{"compound": "HF adsorbed on Al/Cu-terminated η2-CuAl(001) (axes b < c < a)", "method": "rev-vdW-DF2", "shortest F-Al distance (adsorbate F, surface Al) [Å]": 2.06, "F–H bond length in the adsorbate [Å]": 1.00}